First-principles data

| Crystal | Space group | Method | Energy of formation [eV/atom] |
|---|---|---|---|
| Hg3As4O12Cl2 | P-1 | r²SCAN+rVV10 | -1.1 |
| W3N5 | C2/m | r²SCAN | -0.4 |
| Zn3Fe2SiS8 | P2_1 | r²SCAN | -0.7 |
| Ba3RuO5 | Cmmm | r²SCAN | -2.4 |